Computed values

We ran SCAN+rVV10 on CuFeBi [P4/nmm, no. 129] (remark: doubtful: it includes the strain energy of another functional's geometry) and found that its ΔE_f is 0.18 eV atom⁻¹.
We ran DFT (PBEsol) on Nb3Mo13 [Amm2, no. 38] and found that its ΔE_f is -0.06 eV atom⁻¹.
We ran OFR2 on PbMoF6 [I4/m, no. 87] (remark: doubtful: it includes the strain energy of another functional's geometry) and found that its ΔE_f is -2.36 eV atom⁻¹.
When CeNi2In [Fm-3m, no. 225] is calculated with DFT (PBEsol), the ΔE_f is -0.31 eV atom⁻¹.